Computed values

PET-OMat-S (machine-learned potential) gives the point defect W_i× in orthorhombic Zr3WN6 [Cmc21, No. 36] (40-atom simulation cell, with respect to the elemental phases) a formation energy E_f of 3.91 eV.